At the r2SCAN+SOC level, Nb3Ru in Fm-3m shows a cell volume per atom of 16.6 Å³/atom.

According to hybrid DFT (HSE06), Hg4LaCd in P4/mmm (remark: without LO-TO splitting) has a highest optical phonon frequency at Γ of 105 1/cm.